Computed values

compound	space group	system	theory	remark	result
Al3BP3As	Pmm2	-	M06-SX	-	computed largest energy gap near the Fermi level 1.406 eV; computed E$_{LUMO}$ − E$_{HOMO}$ 1.406 eV
Bi$_2$ZnF$_{12}$	-	free-standing 2D crystal	HLE16	doubtful	computed largest energy gap near the Fermi level 5.803 eV
ReCs$_3$O$_4$	Imm2, no. 44	-	HSE06 hybrid DFT	-	computed largest energy gap near the Fermi level 2.988 eV; computed E$_{LUMO}$ − E$_{HOMO}$ 2.988 eV
ordered Cd$_{0.125}$Zn$_{0.875}$O	Amm2, no. 38	substitutional In on the Zn site (site 1 of 4), 1 of 14 replaced	r2SCAN meta-GGA	-	computed largest energy gap near the Fermi level 0.777 eV; computed E$_{LUMO}$ − E$_{HOMO}$ 0.000 eV
Ba2CuO2F	R-3m	Mg substituting for Cu, 1 in 7	BEEF-vdW	-	computed largest energy gap near the Fermi level 1.479 eV; computed E$_{LUMO}$ − E$_{HOMO}$ 0.410 eV
SnCaBa$_2$Se$_4$	P2/m, no. 10	substitutional Br on the Se site (next to 3 Ba, 1 Ca and 2 Sn), 1 of 16 replaced	r2SCAN meta-GGA	-	computed largest energy gap near the Fermi level 1.826 eV; computed E$_{LUMO}$ − E$_{HOMO}$ 0.000 eV
NpNa$_5$O$_6$	C2/m, no. 12	neutral Na vacancy (site 2 of 3), 36-atom supercell	HSE06 hybrid DFT	doubtful: the k-mesh, or the interpolation on it, may be too coarse	computed largest energy gap near the Fermi level 2.558 eV; computed E$_{LUMO}$ − E$_{HOMO}$ 0.000 eV
ordered Mg$_{0.375}$Cd$_{0.625}$Te	Pm, no. 6	-	MS0	-	computed largest energy gap near the Fermi level 1.493 eV; computed E$_{LUMO}$ − E$_{HOMO}$ 1.493 eV